Simulation summary

Task: estimate the HSE06 on r2SCAN geometries result for a Ga atom (bonded to 5 O; 2.61 Å from the defect) at an O vacancy holding two H (charge +2; as one H on metal and a hydroxyl; the missing O was bonded to 2 In, 1 Ga and 1 Zn; nearest metals Ga at 2.0 Å, In at 2.2 Å, Zn at 2.5 Å, In at 2.5 Å and Zn at 3.2 Å) in amorphous form of InGaZnO₄ (remark: such values missed their lab check; a learned potential made the glass).
Answer: quadrupole coupling C_Q of ⁷¹Ga 16.4 MHz